DFT results

Crystal  Symmetry  Case  Theory  Work function [eV]
Rh3Pt7  C2/m, no. 12  (100) surface plane, t_film = 20.6 Å  r2SCAN meta-GGA  4.9